According to r2SCAN, Nb11VB23H (P1) has a formation energy per atom of -0.7 eV/atom.
According to r2SCAN, the (10-1) Cu3Ir8Li4Sb4Sc3Sn6Zr7 surface (P2) (remark: may be polar) has a specific surface energy of 1.6 J m⁻².
According to r2SCAN, Ga5N7TiZn (P1) has a calculated Eg of 2.8 eV.
At the r2SCAN, against HSE06's band edges level, interstitial Na (Na_{i}) in rutile-type silica shows a donor transition level below the conduction band minimum of 1.97 eV and a deepest defect level measured from the nearest band edge of 1.97 eV.